crystal; symmetry; case; functional; mean surface energy [J/m²]; mean tensile surface stress averaged over directions [N/m]
TeSe5; C2; (20-1) surface, ending in half a plane of Te over Se; r²SCAN+rVV10; 0.25; 0.3